{"formula": "AlGa₂N₃", "sg": "#44", "xc": "derived from a search for surface states (r2SCAN)", "remark": "may differ on a face or cut of like energy", "surface band gap as a percentage of the bulk gap at the semi-local level [%]": 88}
{"formula": "AlIn₃O₆", "sg": "#148", "xc": "derived from a search for surface states (r2SCAN)", "remark": "may differ on a face or cut of like energy", "surface band gap as a percentage of the bulk gap at the semi-local level [%]": 47}
{"formula": "T2-Al₂C₂Mg", "xc": "derived from a search for surface states (r2SCAN)", "surface band gap as a percentage of the bulk gap at the semi-local level [%]": 97}
{"formula": "Ag₃PS₄", "sg": "#31", "xc": "derived from a search for surface states (r2SCAN)", "remark": "may differ on a face or cut of like energy", "surface band gap as a percentage of the bulk gap at the semi-local level [%]": 100}
{"formula": "pyrochlore Cd₂Nb₂O₇", "xc": "derived from a search for surface states (r2SCAN)", "remark": "a learned potential puts a cut that couldn't be used 0.16 J/m² lower; the crystal distorts in a learned potential", "surface band gap as a percentage of the bulk gap at the semi-local level [%]": 69}
{"formula": "CaGe₂MgO₆", "sg": "#15", "xc": "derived from a search for surface states (r2SCAN)", "remark": "may differ on a face or cut of like energy", "surface band gap as a percentage of the bulk gap at the semi-local level [%]": 92}
{"formula": "BaO₆SrTi₂", "sg": "#123", "xc": "derived from a search for surface states (r2SCAN)", "remark": "may differ on a face or cut of like energy; the crystal distorts in a learned potential", "surface band gap as a percentage of the bulk gap at the semi-local level [%]": 41}
{"formula": "HgSTe₂Zn₂", "sg": "#36", "xc": "derived from a search for surface states (r2SCAN+rVV10)", "remark": "may differ on a face or cut of like energy", "surface band gap as a percentage of the bulk gap at the semi-local level [%]": 100}